Simulation summary

Compound & Symmetry & Case & Method & Remark & Rate of change of the formation energy with equibiaxial tensile strain in (001), charge +1, Fermi level at the top of the valence band [meV/%] & Rate of change of formation energy with axial tensile strain, stress applied along [100] only, charge +1, electron chemical potential at the valence band maximum [meV/%] \\
\hline
InGaZnO4 & P2/m, monoclinic & substitutional W on the Ga site (W_Ga), ordered cations, ground-state configuration in each charge state & DFT-HSE06 & the supercell may bias an open shell's anisotropy; not checked against measurements & 38 & 10 \\
β-Ga2O3 & C2/m, monoclinic & substitutional Au on the Ga site (Au_Ga), lowest-energy structure taken separately for each charge & DFT-r2SCAN & the supercell may bias an open shell's anisotropy; not checked against measurements & -97 & 14 \\